The (010) surface of V2NiRh3 (space group Cmmm) (ending in NiRh over VRh and, on the other side, ending in VRh over VRh) was studied in r²SCAN, where its average surface energy equals 2.56 J/m^2 and its isotropic part of the mean tensile surface stress equals 2.3 N/m.
Within r²SCAN, the (10-10) surface of Ti3Se4 (space group P63/m) (ending in Ti over Se and, on the other side, ending in Se over Se and Se) is found to have an average surface energy of 0.62 J/m^2 and an isotropic part of the mean tensile surface stress of 0.1 N/m.
Within r2SCAN+rVV10, the (210) surface of PbSn3Te4 (space group Pm-3m) (ending in half a plane of Sn2Te2 over PbSnTe2) is found to have an average surface energy of 0.40 J/m^2 and an isotropic part of the mean tensile surface stress of 0.0 N/m.
Within r²SCAN, the (10-11) surface of CaNi4B (space group P6/mmm) (ending in Ca over Ni and, on the other side, ending in Ni over Ni and 2 Ni) is found to have an average surface energy of 1.91 J/m^2 and an isotropic part of the mean tensile surface stress of 1.3 N/m.
Within r2SCAN+rVV10, the (01-18) facet of AlGaSb2 (space group R3m) (AlGaSb2 termination above AlGaSb2) is found to have an average surface energy of 0.73 J/m^2 and an isotropic part of the mean tensile surface stress of 0.5 N/m.
The (011) facet of InZn5Ca12 (space group Immm) (Ca termination above Zn and, on the other side, Zn termination above 2 Ca) was studied in r²SCAN, where its average surface energy equals 0.65 J/m^2 and its isotropic part of the mean tensile surface stress equals 0.2 N/m.
The (001) facet of RhNb (space group P4/mmm) (Nb termination above Rh and, on the other side, Rh termination above Nb) was studied in r²SCAN, where its average surface energy equals 2.79 J/m^2 and its isotropic part of the mean tensile surface stress equals 2.4 N/m.
The (100) facet of Ga5CoY (space group P4/mmm) (YCoGa2 termination above 3 Ga and, on the other side, 3 Ga termination above YCoGa2) was studied in r²SCAN, where its average surface energy equals 1.30 J/m^2 and its isotropic part of the mean tensile surface stress equals 1.8 N/m.
The (0001) facet of AlZnLa3S7 (space group P63) (Al termination above 3 S (out of 4 S) and Zn and, on the other side, S (out of 4 S) termination above 3 La) was studied in r²SCAN, where its average surface energy equals 0.64 J/m^2 and its isotropic part of the mean tensile surface stress equals 0.5 N/m.
Within r²SCAN, the (100) facet of LuB2C2 (space group P4/mbm) (Lu termination above B and, on the other side, B termination above C) is found to have an average surface energy of 2.42 J/m^2 and an isotropic part of the mean tensile surface stress of 0.2 N/m.
Within r²SCAN, the (10-10) facet of SnHgSr (space group P63mc) (2 Sr termination above HgSn and, on the other side, HgSn termination above HgSn) is found to have an average surface energy of 0.86 J/m^2 and an isotropic part of the mean tensile surface stress of 0.2 N/m.
The (001) facet of InRhHfMg (space group P4mm) (Mg termination above Rh and, on the other side, In termination above Hf) was studied in r²SCAN, where its average surface energy equals 0.87 J/m^2 and its isotropic part of the mean tensile surface stress equals -0.4 N/m.
The (100) surface of Mg2Ir5GaB2 (space group P4/mbm) (ending in Mg over Ir and, on the other side, ending in B over Ir) was studied in r²SCAN, where its average surface energy equals 2.27 J/m^2 and its isotropic part of the mean tensile surface stress equals 1.8 N/m.
Within r²SCAN, the (11-1) facet of AlCuSeS (space group Cc) (Cu termination above S and, on the other side, Se termination above Al, Se and Al) is found to have an average surface energy of 0.53 J/m^2 and an isotropic part of the mean tensile surface stress of 0.0 N/m.
The (11-21) facet of GaCoZr (space group P-62m) (CoGa termination above ZrGa2 and, on the other side, 2 Co termination above 2 Zr) was studied in r²SCAN, where its average surface energy equals 1.90 J/m^2 and its isotropic part of the mean tensile surface stress equals 1.6 N/m.
Within r²SCAN, the (001) surface of CaCo2P2 (space group I4/mmm) (ending in Ca over P and, on the other side, ending in P over 2 Co) is found to have an average surface energy of 1.13 J/m^2 and an isotropic part of the mean tensile surface stress of 1.6 N/m.
The (100) facet of Bi4Sc5Te (space group I4/m) (ScTe termination above ScBi and, on the other side, ScBi termination above ScBi, ScBi and ScBi) was studied in r2SCAN+rVV10, where its average surface energy equals 0.84 J/m^2 and its isotropic part of the mean tensile surface stress equals 0.9 N/m.
The (100) surface of Cu6SnWSe8 (space group F-43m) (ending in half a plane of Cu2Sn over 4 Se) was studied in r²SCAN, where its average surface energy equals 0.49 J/m^2 and its isotropic part of the mean tensile surface stress equals 0.4 N/m.
The (101) facet of CuPtCaSi2 (space group I-4m2) (half a plane of Ca termination above Pt and, on the other side, half a plane of Ca termination above Cu) was studied in r²SCAN, where its average surface energy equals 1.23 J/m^2 and its isotropic part of the mean tensile surface stress equals 0.9 N/m.
The (0001) facet of Sc5Ge3 (space group P63/mcm) (Sc3Ge3 termination above 2 Sc and, on the other side, 2 Sc termination above Sc3Ge3) was studied in r²SCAN, where its average surface energy equals 1.40 J/m^2 and its isotropic part of the mean tensile surface stress equals 0.3 N/m.
Within r²SCAN, the (001) facet of Au3PtLa4 (space group Pmm2) (La termination above Au) is found to have an average surface energy of 0.74 J/m^2 and an isotropic part of the mean tensile surface stress of 0.9 N/m.
The (10-14) surface of CrV3(PO4)6 (space group R3) (ending in half a plane of O over O, O, O, half a plane of P, O, half a plane of O and 2 P and, on the other side, ending in half a plane of O over O, O, O, half a plane of P, O, half a plane of O and P2O) was studied in r2SCAN+U, where its average surface energy equals 1.04 J/m^2 and its isotropic part of the mean tensile surface stress equals 0.9 N/m.
Within r2SCAN+rVV10, the (0001) facet of zirconium disulphide (space group P63mc) (S termination above Zr) is found to have an average surface energy of 0.15 J/m^2, a cleavage energy E_cl of 18.3 meV/Å² and an isotropic part of the mean tensile surface stress of 0.0 N/m.
The (110) facet of Nb6O (space group C2/m) (half a plane of Nb termination above O and, on the other side, half a plane of Nb termination above Nb and Nb) was studied in r²SCAN, where its average surface energy equals 2.51 J/m^2 and its isotropic part of the mean tensile surface stress equals 1.9 N/m.
Within r²SCAN, the (111) facet of Zn3Ti3N (space group Fd-3m) (N (out of Zn3N) termination above Zn and, on the other side, 3 Zn (out of Zn3N) termination above Zn) is found to have an average surface energy of 1.97 J/m^2 and an isotropic part of the mean tensile surface stress of 0.6 N/m.
Within r2SCAN+rVV10, the (110) facet of CdMg3Se4 (space group P-43m) (MgCdSe2 termination above Mg2Se2 and, on the other side, Mg2Se2 termination above MgCdSe2) is found to have an average surface energy of 0.60 J/m^2, a filled surface-state level above E_v of 0.14 eV and an isotropic part of the mean tensile surface stress of 0.2 N/m.
Within r²SCAN, the (103) facet of Mn2La2O3Se2 (space group I4/mmm) (MnO termination above Se and, on the other side, Se termination above O) is found to have an average surface energy of 0.79 J/m^2 and an isotropic part of the mean tensile surface stress of 2.0 N/m.
Within r²SCAN, the (001) surface of Sc8RhPd2 (space group C2/m) (ending in ScPd over Sc and, on the other side, ending in Sc over Sc and Rh) is found to have an average surface energy of 1.43 J/m^2 and an isotropic part of the mean tensile surface stress of 1.7 N/m.
The (11-1) facet of GaAgSeS (space group Cc) (Ag termination above S and, on the other side, Se termination above Ga) was studied in r²SCAN, where its average surface energy equals 0.40 J/m^2 and its isotropic part of the mean tensile surface stress equals 0.0 N/m.
Within r²SCAN, the (012) facet of CoMn3B4 (space group Pm) (2 B termination above MnCo and, on the other side, 2 B termination above 2 Mn) is found to have an average surface energy of 2.12 J/m^2 and an isotropic part of the mean tensile surface stress of 3.2 N/m.
Within r²SCAN, the (111) surface of TaFeRu2 (space group Fm-3m) (ending in Fe over Ru and, on the other side, ending in Ru over Ta) is found to have an average surface energy of 3.07 J/m^2 and an isotropic part of the mean tensile surface stress of 2.1 N/m.
The (11-20) facet of CuSi64 (space group R-3m) (16 Si termination above 16 Si and CuSi16 and, on the other side, 16 Si termination above CuSi16) was studied in r²SCAN, where its average surface energy equals 1.65 J/m^2 and its isotropic part of the mean tensile surface stress equals 0.2 N/m.